DFT results

Crystal  Symmetry  System  Theory  Result
rhombohedral Pd2AuSn4 (10-11) surface  R-3m, no. 166  3.7 Å film  optB88-vdW  workfunction 4.42 eV
monoclinic V2PdAg  C2/m, no. 12  -  GGA-PBEsol  DOS within ~0.4 eV of EF 1.108 states/eV per atom; G_VRH 83.04 GPa; Young's modulus (Voigt–Reuss–Hill average) 217.9 GPa; Poisson's ratio (Voigt–Reuss–Hill average) 0.312; longitudinal sound speed in the polycrystalline material 5.726 km s⁻¹; transverse elastic wave velocity in the polycrystal 2.992 km s⁻¹
hexagonal HgP2 (11-20) surface  P6_3/mmc, no. 194  4.9 Å film  r²SCAN  calculated minimum direct band gap 1.290 eV
tetragonal Nb5Pt4Cu  P4/mmm, no. 123  -  HSE  calculated bandgap 0.00 eV